At the HSE06 on r²SCAN geometries level, an O atom (bonded to 3 In; 3.63 Å from the defect) at interstitial H (charge -1; as a hydroxyl; nearest metals In at 2.5 Å, Ga at 2.6 Å, In at 2.6 Å, In at 2.7 Å and In at 3.3 Å) in amorphous In-Ga oxide (In:Ga = 2:1) (remark: such values missed their lab check; a learned potential made the glass; metals trap two of the electrons, and in HSE06 such forms are almost never as stable as charge +1) shows a nuclear quadrupole coupling constant C_Q of ¹⁷O of 5.83 MHz.